formula	method	remark	ΔE$_{ads}$ from the free atom (negative = exothermic) [eV]
isolated W atom adsorbed on Mo(110) covered by two pseudomorphic Ta overlayers	r2SCAN+rVV10	this method missed its lab check on metal adatoms; the added element's arrangement is assumed	-6.029
lone Ir adatom on Ir(111) precovered with 0.25 ML of C	GGA-PBEsol	the same calculation in r2SCAN+rVV10 missed its lab check on metal adatoms; the added element's arrangement is assumed	-8.522